* reaction AlH(Me-amd)* → AlH* + Me-amd* on Al/Cu-terminated θ-CuAl2(101), Me-amd: N,N'-dimethylacetamidinate: RPBE//rev-vdW-DF2 intrinsic activation energy of the surface step, from the adsorbed reactant 0.93 eV
* NH3* → NH2* + H* on Mo(110) already carrying 6.2 × 10¹⁴ I adatoms/cm², slab cell with a surface area of 1.12 nm²: optB88-vdW//rev-vdW-DF2 (remark: the same calculation in rev-vdW-DF2 missed its lab check on clean surfaces' barriers) intrinsic activation energy of the surface step, from the adsorbed reactant 1.07 eV, activation barrier for the back reaction starting from separately adsorbed products 1.60 eV, ΔE_TS relative to the clean surface (gas-phase reference for both) 0.46 eV
* SiHF2(ads) → SiF2(ads) + H(ads) on HfSi(210) (Si termination, b < c < a setting): optB88-vdW//rev-vdW-DF2 (remark: the same calculation in rev-vdW-DF2 missed its lab check) intrinsic activation energy of the surface step, from the adsorbed reactant 0.37 eV
* SiCl4* dissociation to SiCl3* + Cl* over Si-precovered, Si-terminated CoSi2(111) (16.1 adatoms/nm²), slab cell with a surface area of 1.12 nm²: optB88-vdW//rev-vdW-DF2 (remark: the same calculation in rev-vdW-DF2 missed its lab check on clean surfaces' barriers) intrinsic activation energy of the surface step, from the adsorbed reactant 0.76 eV, transition-state energy referenced to the vapor-phase reactant 0.28 eV